Computed values

orthorhombic lithium gallium disulfide by r2SCAN meta-GGA => CB to CB+1 separation ΔE at the CBM k-point 0.50 eV, minimum splitting between the top two valence bands near the VBM 0.02 eV, mh* along the lightest direction 0.63 m₀, hole effective mass in the heaviest direction 2.17 m₀, energy separation between the VBM and the opposite-spin valence band edge 0.00 eV, splitting between the top two valence bands at the VBM 0.07 eV
C₂LaTh [R-3m, #166] by r2SCAN+rVV10 => G 33 GPa, Young's modulus 90 GPa
Na₄S₅Zn₃ [Pnma, #62], P(S) center by the study of a defect (r2SCAN, against HSE06's band edges) => E_f(defect) at EF = (EV + EC)/2 for the most favorable chemical potentials 0.79 eV, acceptor-related photoluminescence band maximum ħω_max 1.31 eV, defect capture barrier Eb (classical) 0.69 eV
Nb₂S₃ [Pnma, #62] by r2SCAN meta-GGA => density 5.09 g/cm3, energy relative to competing phases 68 meV atom⁻¹, cohesive energy 5.62 eV per atom, D(EF) 0.25 per eV per atom [experiment: Nb2S3 (phase not stated): density 6 g/cm³ (x-ray)]